Calculated properties

HfO2:Y (6.25 cat%) in the monoclinic P21/c phase with compensating V_O on 1.56% of sites, coherent with the (111) plane of the polar phase at +1% biaxial strain, in its own most stable orientation, one SQS supercell (Hf30Y2O63) by r2SCAN+rVV10 => effective coordination number (ECN) of Y 6.2, mean bond length at Y sites 2.233 Å, effective coordination number (ECN) of Hf 6.6, mean bond length at Hf sites 2.117 Å, effective coordination number (ECN) of O 3.4, mean bond length at O sites 2.119 Å
SnO2 (P42/mnm) with Br on 2.08% of the O sites (1.1×10²¹ cm⁻³), periodic array of neutral dopants, at the undoped r2SCAN lattice, site symmetry m, no spin-orbit coupling by LAK on r2SCAN geometries (remark: the same calculation in HSE06 missed its lab check; another form is close in energy, and other methods may prefer it) => calculated band gap change of the undoped host at the same electron concentration in a jellium background -0.002 eV, optical band gap widening (undoped host, same electron concentration, jellium background) 1.446 eV, conductivity effective mass of the undoped host with an equal electron concentration in jellium 0.407 m₀, unscreened ω_p of the jellium-compensated pristine host at equal electron concentration 1.97 eV
β-Si3N4(0001) with 6.0 NH2 and 6.0 NH per nm², band of the rock of NH2 bonded to Si (one mode per cell) at the reacting site before the step N-HfCl3* + NH3 → N-HfCl2(NH2)* + HCl (earlier: HfCl4 binds at N-H and loses Cl as HCl), 1.5 nm² cell by PBEsol (remark: not checked against measurements; less sure, as it couples to atoms that were held) => absolute IR intensity A per cell (E-field perpendicular to the surface) 4.6 km/mol
non-crystalline In–Ga–Zn oxide with [In]:[Ga]:[Zn] = 3:1:2, O atom (bonded to 2 In, 1 Ga and 1 Zn; 2.92 Å from the defect) at an O vacancy holding two H (charge +2; as one H on metal and a hydroxyl; the missing O was bonded to 2 In, 1 Ga and 1 Zn; nearest metals In at 2.0 Å, In at 2.2 Å, Ga at 2.2 Å, Zn at 2.9 Å and Ga at 3.4 Å) by HSE06 on r2SCAN geometries (remark: such values missed their lab check; a learned potential made the glass) => ¹⁷O quadrupole coupling C_Q (eQV_zz/h) 3.56 MHz
reaction of Zn(CH3)2 with CH3OH to form Zn(CH3O)(CH3) and CH4 in the gas phase by transition-state theory with Eckart tunneling on r2SCAN-D4//ωB97X-D3(BJ) (remark: the same calculation in ωB97M-V missed its lab check on rates) => log10 of the high-pressure-limit rate constant (cm³ molecule⁻¹ s⁻¹) at 100 °C -19.7, log10 of the high-pressure-limit rate constant (cm³ molecule⁻¹ s⁻¹) at 200 °C -18.4, log10 of the high-pressure-limit rate constant (cm³ molecule⁻¹ s⁻¹) at 300 °C -17.4, log10 of the high-pressure-limit rate constant (cm³ molecule⁻¹ s⁻¹) at 400 °C -16.7
methylated amorphous SiO2 with 2.8 Si-CH3/nm² and 1.4 OH/nm² (model of SiOCH), (1,3-cyclohexadiene)(p-cymene)ruthenium adsorbed on a full inhibitor layer of acetic acid (bound by AcOH + OH* → C2H3O2* + H2O; 0.7 per nm²), 1.45 nm² surface unit cell, gas-phase pressure of 10 Pa by transition-state theory on HSE06-D3(BJ)//r2SCAN+rVV10 (remark: not checked against measurements; one patch of a glass that a learned potential made; the slab may have a lower form; with estimated vibrations) => log10 of the equilibrium fractional coverage by the intact molecule at 250 °C, ignoring reactions -7.4
amorphous In-Zn oxide (In:Zn = 1:3), Zn atom (bonded to 4 O; 2.69 Å from the defect) (the lower in coupling of 2 such) at an O vacancy holding one H (charge +1; as H on metal; the missing O was bonded to 2 In and 1 Zn; nearest metals Zn at 1.8 Å, In at 2.1 Å, Zn at 2.7 Å, In at 2.7 Å and Zn at 2.9 Å) by LAK on r2SCAN geometries (remark: such values missed their lab check; a learned potential made the glass; includes a lasting rearrangement of the glass) => ⁶⁷Zn quadrupolar coupling constant C_Q -24.2 MHz
elementary step CH2NH2* → CH2NH* + H* on Si-terminated MoSi2(10-11) (hexagonal phase) by rev-vdW-DF2 => N–H distance in the transition state, breaking bond 1.46 Å, magnitude of the imaginary frequency at the transition state in the rigid-slab approximation 1209 1/cm, total net Bader charge of the adsorbed species in the TS geometry -1.14 e, ZPE correction to the forward barrier -0.22 eV
reaction Ti(CH3)* → Ti* + CH3* on Si-terminated C54-TiSi2(111) by rev-vdW-DF2 => Ti–C distance in the transition state, breaking bond 2.19 Å, magnitude of the imaginary frequency at the transition state in the rigid-slab approximation 34 1/cm, total net Bader charge of the adsorbed species in the TS geometry 0.63 e, ZPE correction to the forward barrier 0.02 eV
pristine monoclinic HfO2(-111), Hf atom (bonded to 4 N, and to 2 O of the surface) of intact adsorbed Hf(NEtMe)4, 0.76 nm⁻² coverage by r2SCAN on r2SCAN+rVV10 geometries => atoms-in-molecules (AIM) charge on Hf in the ground state 2.48 e, Bader atomic charge q(Hf) in the core-hole final state, hole charge counted 2.51 e, core-hole-induced increase in the adsorbate's Bader electron count (overestimates CT) 0.28
H⁺ fragment ion production via e⁻ + AlH(OSiH3) → Al(OSiH3) + H⁺ + 2e⁻ in the gas phase by PBE0-D3(BJ)//ωB97X-D3(BJ) (remark: not checked against measurements) => thermodynamic threshold (T = 0 K) 15.11 eV
NO on a distorted clean cubic TaN(100) surface, 0.65 intact molecules per nm² by r2SCAN+rVV10 (remark: this method missed its lab check; the program warned about an electronic state; the thin slab distorts; the surface is metastable, as it has a lower form; a bond of the surface opens) => adsorption energy E_ads (negative = exothermic) -3.47 eV
amorphous In-Ga-Zn oxide (In:Ga:Zn = 2:1:2), In atom (bonded to 5 O and 1 H; to 6 O without the defect; 2.16 Å from the defect) at an O vacancy holding two H (charge 0; as two H on metals; the missing O was bonded to 2 In, 1 Ga and 1 Zn; nearest metals Zn at 1.9 Å, In at 2.2 Å, Ga at 2.3 Å, In at 2.6 Å and Zn at 3.1 Å) by LAK on r2SCAN geometries (remark: such values missed their lab check, which had only other elements; a learned potential made the glass; includes a lasting rearrangement of the glass) => C_Q (e²qQ/h) of ¹¹⁵In -220 MHz
CH3C(CH)(CH2)NH2* decomposition to CH3C(C)(CH2)NH2* + H* over Mo/N-terminated β-Mo2N(001) by harmonic transition-state theory on r2SCAN+rVV10//rev-vdW-DF2 (remark: the same calculation in rev-vdW-DF2 missed its lab check on barriers) => base-10 logarithm of the forward reaction rate constant in s⁻¹ at 200 °C 10.5, base-10 logarithm of the forward reaction rate constant in s⁻¹ at 300 °C 11.0, base-10 logarithm of the forward reaction rate constant in s⁻¹ at 400 °C 11.3, 300 °C reverse rate constant per site at unit coverages, log10(k/s⁻¹) 8.2
amorphous ternary oxide containing indium and zinc in a mole ratio of 1 to 2, O atom (bonded to 2 In and 2 Zn; 3.19 Å from the defect) at an O vacancy (charge +2; the missing O was bonded to 2 In and 2 Zn; nearest metals In at 2.2 Å, Zn at 2.3 Å, Zn at 2.4 Å, In at 2.6 Å and Zn at 3.4 Å) by r2SCAN (remark: such values missed their lab check; a learned potential made the glass; includes a lasting rearrangement of the glass) => ¹⁷O quadrupole coupling C_Q (eQV_zz/h) 1.92 MHz, asymmetry parameter η of the electric field gradient tensor 0.62
the gas-phase ion-pair formation e⁻ + Ir(CNMe) → Ir⁺ + CNMe⁻ (as loosely held pieces) + e⁻, CNMe: methyl isocyanide by CCSD(T)//ωB97X-D3(BJ) (remark: not checked against measurements; some of this molecule's thresholds have a large triples correction; a ground state's spin is unsure) => thermodynamic threshold (T = 0 K) 11.59 eV
perovskite SrTiO3, (001) film at +0.5% biaxial strain, space group Ima2 by HSE06 on r2SCAN+rVV10 geometries (remark: not checked against measurements; its symmetry isn't settled) => calculated band gap 3.5 eV
non-crystalline In–Ga–Zn oxide with [In]:[Ga]:[Zn] = 2:1:1, Zn atom (bonded to 5 O; to 4 O without the defect; 2.99 Å from the defect) at an O vacancy (charge +2; the missing O was bonded to 2 In and 1 Ga; nearest metals In at 2.2 Å, Ga at 2.7 Å, Zn at 2.7 Å, In at 2.7 Å and Zn at 3.0 Å) by r2SCAN (remark: not checked against measurements; a learned potential made the glass; without the cell's charged background, about 0.2 eV higher per unit of positive charge; with the core hole its sign may differ) => Zn 1s XPS binding energy shift (initial-state approximation) referenced to the mean of all Zn sites in the defect-free film -0.51 eV, initial-state zinc 1s core-electron binding energy minus that of the same atom without the defect -0.18 eV
dissociation of adsorbed N2 into 2 adsorbed N atoms on Ni(111) by harmonic transition-state theory on optB88-vdW//rev-vdW-DF2 (remark: the same calculation in rev-vdW-DF2 missed its lab check on barriers) => base-10 logarithm of the forward reaction rate constant in s⁻¹ at 200 °C -9.6, base-10 logarithm of the forward reaction rate constant in s⁻¹ at 300 °C -5.9, base-10 logarithm of the forward reaction rate constant in s⁻¹ at 400 °C -3.3, 300 °C reverse rate constant per site at unit coverages, log10(k/s⁻¹) -3.4, log10 of the reaction probability per gas-surface collision at 300 °C -16.7
diamond cubic Si [Fd-3m], interstitial Os, charge 0, spin 1, about Td symmetry, nucleus: Si with 4 Si at 2.35 to 2.36 Å, 5.95 Å from the atom with the most spin, mean of 12 alike by PBEsol on HSE06 geometries => net spin within the atom's Voronoi cell 0.010 electrons
the reaction HCOOH* → CHOH* + O* on Ir(111) precovered with 11.6 F per nm², 1.03 nm² cell by rev-vdW-DF2 (remark: not checked against measurements) => reaction energy relative to isolated adsorbed species, without coadsorbate interactions 0.36 eV
amorphous ternary oxide containing indium and gallium in a mole ratio of 1 to 5, Ga atom (bonded to 4 O; 3.66 Å from the defect) at interstitial H (charge -1; as H on metal; nearest metals Ga at 1.5 Å, Ga at 2.5 Å, In at 2.5 Å, Ga at 3.0 Å and Ga at 3.2 Å) by r2SCAN (remark: not checked against measurements; a learned potential made the glass; usually not the lowest form at this charge; includes a lasting rearrangement of the glass; without the cell's charged background, about 0.2 eV higher per unit of positive charge; with the core hole its sign may differ) => Ga 1s XPS binding energy shift (initial-state approximation) referenced to the mean of all Ga sites in the defect-free film -0.22 eV, initial-state gallium 1s core-electron binding energy minus that of the same atom without the defect -0.58 eV
reaction TiBr4(g) + 7/2 [AlI3]2(g) + 13/2 H2(g) → Al3Ti(s) + 4 AlBrI2(g) + 13 HI(g) by rev-vdW-DF2 (remark: this method missed its lab check, putting depositions too far uphill) => reaction energy (electronic) 14.59 eV, ΔG_rxn (200 °C, each gas at 1 bar) 9.48 eV, ΔG_rxn (300 °C, each gas at 1 bar) 8.54 eV, ΔG_rxn (400 °C, each gas at 1 bar) 7.62 eV
Ga–Y pair (neutral atoms, isolated), lowest electronic state found, classical scattering, repulsive part of the potential, vs. center-of-mass energy by scalar-relativistic MP2 (remark: not checked against measurements) => transport cross section at 100 eV 4.26 Å², transport cross section at 300 eV 2.59 Å², transport cross section at 1000 eV 1.42 Å², transport cross section at 3000 eV 0.753 Å²
an isolated pair of neutral Be and Nb atoms, lowest electronic state found, relative to the separate atoms by scalar-relativistic CCSD(T) (remark: not checked against measurements) => two-body interaction energy at 0.1 Å separation 11191.4 eV, two-body interaction energy at 0.125 Å separation 7714.3 eV, two-body interaction energy at 0.15 Å separation 5573.5 eV, two-body interaction energy at 0.2 Å separation 3246.0 eV, two-body interaction energy at 0.25 Å separation 2108.0 eV, two-body interaction energy at 0.3 Å separation 1446.9 eV
non-crystalline In–Ga–Zn oxide with [In]:[Ga]:[Zn] = 1:3:6, O atom (bonded to 2 In, 1 Ga and 1 Zn; 3.23 Å from the defect) at an O vacancy (charge +2; the missing O was bonded to 1 In and 2 Zn; nearest metals In at 2.1 Å, Zn at 2.3 Å, Zn at 3.0 Å, Ga at 3.3 Å and Zn at 3.4 Å) by r2SCAN (remark: not checked against measurements; a learned potential made the glass; without the cell's charged background, about 0.2 eV higher per unit of positive charge; with the core hole its sign may differ) => O 1s XPS binding energy shift (initial-state approximation) referenced to the mean of all O sites in the defect-free film 0.85 eV, initial-state oxygen 1s core-electron binding energy minus that of the same atom without the defect 0.20 eV
Si substitutional at the Mo site of freestanding single-layer 2H-MoSe2 by HSE06 (remark: a lower bound, as the guest's own compounds aren't counted; not checked against measurements) => neutral-state formation energy, Mo-rich, relative to Si in the cubic diamond structure (Fd-3m) 3.96 eV, neutral-state formation energy, Se-rich, relative to Si in the cubic diamond structure (Fd-3m) 1.66 eV
the gas-phase dissociative ionization e⁻ + ZnMe(StBu) → ZnMe⁺ + StBu + 2 e⁻ by B2GP-PLYP-D3(BJ)//ωB97X-D3(BJ) (remark: not checked against measurements) => thermodynamic threshold (T = 0 K) 10.70 eV
cuprite Cu2O, Ta-for-Cu substitution by r2SCAN (remark: the spin is unsure) => local magnetic moment on the Ta atom in charge state -1, within its PAW sphere 0.31 μB
gas-phase dissociation TiCl3(OEt)⁻ → TiCl2(OEt)⁻ + Cl by ωB97M-V//ωB97X-D3(BJ) (remark: not checked against measurements) => fragmentation energy at 0 K 4.83 eV
clean Rh(111), Cl atom (bonded to 3 Rh of the surface) of reacted BCl3 (split into BCl2 (on Rh) and Cl (on Rh)), 1.01 nm⁻² coverage by PBEsol ΔSCF on r2SCAN+rVV10 geometries (remark: its lab check passed, but had no case like this; other products may be lower) => E_B(Cl 2p3/2) (E_F = 0, calibrated to one experimental line) 198.77 eV
Al1 Ti1 [P4/mmm], 1/2[10-1](111) slip by r2SCAN (remark: not checked against measurements; a lower, probably false magnetic state was set aside) => unstable stacking fault energy γ_usf with relaxation only normal to the slip plane 1010 mJ/m², fractional slip displacement at the energy maximum, relaxed only along the plane normal 0.76, generalized stacking fault energy (GSFE) at the end of the slip path, relaxed only normal to the fault plane 775 mJ/m²